r2SCAN predicts that an O atom (bonded to 3 In and 1 Ga; 3.85 Å from the defect) at an O vacancy holding one H (charge -1; as H on metal; the missing O was bonded to 1 In, 1 Ga and 2 Zn; nearest metals Zn at 1.8 Å, In at 2.0 Å, Ga at 2.2 Å, Zn at 2.3 Å and In at 3.4 Å) in a-InGaZnO4 obtained at a quenching rate of 270 K ps⁻¹ (remark: not checked against measurements; a learned potential made the glass; it may ionize in a larger cell; metals trap two of the electrons, and in HSE06 such forms are almost never as stable as charge +1; includes a lasting rearrangement of the glass; without the cell's charged background, about 0.2 eV higher per unit of positive charge; with the core hole its sign may differ) has an O 1s XPS binding energy shift (initial-state approximation) referenced to the mean of all O sites in the defect-free film of -0.15 eV and an initial-state oxygen 1s core-electron binding energy minus that of the same atom without the defect of -0.36 eV.
r2SCAN predicts that an O atom (bonded to 2 In and 1 Ga; 2.76 Å from the defect) at interstitial H (charge -1; as a hydroxyl; nearest metals Ga at 2.5 Å, In at 2.8 Å, Zn at 2.8 Å, Zn at 3.2 Å and Ga at 3.3 Å) in amorphous In-Ga-Zn-O (In:Ga:Zn = 3:1:2) (remark: not checked against measurements; a learned potential made the glass; it may ionize in a larger cell; metals trap two of the electrons, and in HSE06 such forms are almost never as stable as charge +1; without the cell's charged background, about 0.2 eV higher per unit of positive charge; with the core hole its sign may differ) has an O 1s XPS binding energy shift (initial-state approximation) referenced to the mean of all O sites in the defect-free film of -0.13 eV and an initial-state oxygen 1s core-electron binding energy minus that of the same atom without the defect of -0.02 eV.